Q: What does r2SCAN-D4//ωB97X-D3(BJ) give for the gas-phase ion-pair formation e⁻ + Mo(CO)5(SMe2) → Mo(CO)4(SMe2)⁻ + CO⁺ + e⁻ (remark: not checked against measurements)?
A: The thermochemical threshold energy at 0 K is 14.06 eV.

Q: What does HSE06 ΔSCF on r2SCAN geometries give for the Y–Zn complex (Y_Al–Zn_Al) in alpha-Al2O3 (space group No. 167) (charge -1, atom: Y with 6 O at 2.04 to 2.33 Å, part of the defect) (remark: such values missed their lab check, which had only other elements)?
A: The core-level Y 3d binding-energy shift (relative to Y on Al's site at charge 0) is -0.53 eV.

Task: estimate the r2SCAN result for an O atom (bonded to 2 Ga and 2 Zn; 2.45 Å from the defect) at an O vacancy (charge +2; the missing O was bonded to 4 Ga; nearest metals Ga at 2.0 Å, Ga at 2.1 Å, Ga at 2.3 Å, Ga at 2.4 Å and Ga at 3.6 Å) in a-GaZnO (Ga:Zn = 5:1) (remark: not checked against measurements; a learned potential made the glass; without the cell's charged background, about 0.2 eV higher per unit of positive charge; with the core hole its sign may differ).
Answer: initial-state O 1s binding-energy shift (relative to its element's mean in the defect-free film) 0.60 eV and initial-state O 1s binding-energy shift (relative to the same atom without the defect) 0.51 eV

Q: What does r2SCAN+rVV10 give for the etch reaction CoO(s) + 2 HCl(g) + 2 PMe3(g) → CoCl2(PMe3)2(g) + H2O(g) of crystalline CoO (space group Fm-3m) (remark: another spin state is close in energy)?
A: The overall reaction energy per atom removed is -2.28 eV.

Q: What does PBEsol give for a-Ir45Ta30N25 (melt-quenched) (remark: a learned potential made the glass)?
A: The density of states at the Fermi level is 0.50 states/(eV atom).

Task: estimate the rev-vdW-DF2 result for CH2CHCH2 on Si-terminated NiSi2(111) with 7.8 preadsorbed Si atoms per nm² (1.15 nm² cell) (remark: the surface itself rearranges).
Answer: net Bader charge on the adsorbate -1.74 e, work function change on adsorption -0.33 eV and highest harmonic wavenumber of the adsorbate 2955 cm-1

Q: What does LAK on r2SCAN geometries give for a Ga atom (bonded to 4 O; 3.91 Å from the defect) at an O vacancy (charge 0; the missing O was bonded to 1 In and 2 Ga; nearest metals Ga at 1.3 Å, In at 1.9 Å, Ga at 2.0 Å, Zn at 3.3 Å and Ga at 3.4 Å) in amorphous InGaZnO_x (In/Ga/Zn molar ratio 1/4/1) (remark: such values missed their lab check; a learned potential made the glass)?
A: The quadrupole coupling C_Q of ⁷¹Ga is 13.2 MHz.

Q: What does LAK on r2SCAN geometries give for an O atom (bonded to 3 In and 1 Zn; 3.08 Å from the defect) at an O vacancy (charge +2; the missing O was bonded to 3 In; nearest metals In at 2.2 Å, In at 2.5 Å, In at 3.1 Å, Ga at 3.5 Å and In at 3.5 Å) in amorphous In-Ga-Zn oxide (In:Ga:Zn = 3:1:1) (remark: such values missed their lab check; a learned potential made the glass)?
A: The quadrupole coupling C_Q of ¹⁷O is 1.99 MHz.